DFT results

crystal & symmetry & case & theory & result \\
\hline
In3N2As & Imm2 & +1% biaxial strain in the (001) plane & SevenNet-l3i5 (machine-learned potential) & strain energy E_s 0.950 meV per atom; mean in-plane normal stress in the tension-positive convention 0.768 GPa \\
MgZnSiO₄ & Imma, #74 & -1.2% strain applied along the [001] axis & SevenNet-0 (machine-learned potential) & strain energy E_s 0.863 meV per atom; axial stress under uniaxial loading (tensile positive) -2.364 GPa \\